According to r²SCAN, V_O with added N near the a-SiO$_{2}$/a-InGaZnO$_{4}$ interface (model 2) (1.3 Å from interface 2 on the amorphous InGaZnO$_{4}$ side) (remark: one site in one model; a metastable level in HSE06; the glass itself may hold the carrier; includes a wider rearrangement of the stack; an unsure charge correction; the same calculation in HSE06 missed its lab check) has a thermodynamic transition level ε(+5/+4) relative to the valence band maximum of amorphous InGaZnO$_{4}$ of 0.87 eV. At the HISS level, interstitial-type F defect near the boundary of non-crystalline Al$_{2}$O$_{3}$ on non-crystalline InGaZnO$_{4}$ (in a-InGaZnO$_{4}$, 6.3 Å from interface 2, nearest neighbours 2 In (q = +1) and 2 In + 1 Zn (q = -1)) (remark: one site in one model; includes a wider rearrangement of the stack; involves a charge at which the stack's own anions bond to each other; the defect moves or rebonds away from this site; not converged with the cell's size; its depth differs with its charge; the same calculation in HSE06 missed its lab check) shows a thermodynamic transition level ε(+1/-1) relative to the valence band maximum of amorphous InGaZnO$_{4}$ of 1.92 eV. At the TASK level, near-interface Sn_Ga plus H in an a-HfO$_{2}$/a-InGaZnO$_{4}$ stack (1.2 Å from interface 1 on the amorphous InGaZnO$_{4}$ side) (remark: one site in one model; one charge is only metastable; the glass itself may hold the carrier; includes a wider rearrangement of the stack; an unsure charge correction; the same calculation in HSE06 missed its lab check) shows a thermodynamic transition level ε(+2/0) relative to the valence band maximum of amorphous InGaZnO$_{4}$ of 2.69 eV.